First-principles data

Within DFT-r2SCAN, a ZnScRhO4(110) slab in Imma, #74 (terminated by a half-occupied layer of Zn over 2 O) is found to have a surface energy of 1.52 J/m².
Within r²SCAN+rVV10, the neutral arsenic vacancy (V_As) in BaAgAs in P6_3/mmc, #194 (As-rich conditions) (remark: ends as Ag on As's site beside a vacancy of Ag) is found to have a unrelaxed formation energy of 3.85 eV and a change of net moment of 0.8 μB.
a Ba2Rh2In3(20-1) slab in C2/m, #12 (terminated by Ba over In) was studied in DFT-r2SCAN, where its outer atoms move out from slab middle (Ba) equals -0.29 Å.
Cd on Ag's site in SrAgSF in P4/nmm (in the growth that favours it most) was studied in r²SCAN with HSE06 band edges (remark: further charges may be stable; The perfect crystal gains by a distortion that a defect or a carrier set off in another calculation, so it is probably unstable at 0 K, and these numbers are for the undistorted form), where its formation energy with Fermi level at valence band top (charge +1) equals -0.54 eV.